[r2SCANh] ferroelectric lithium metatantalate: calculated electronic band gap = 5.25 eV; vs experiment: band gap = 4.7 eV
[r²SCAN] CoSc2Si2 (C2/m): calculated electronic band gap = 0.00 eV
[an optimally tuned hybrid with spin-orbit coupling] GaZn3AgS5 (P1): calculated electronic band gap = 3.44 eV
[HSE06] Al2TeSe4 (I4/m): calculated electronic band gap = 2.26 eV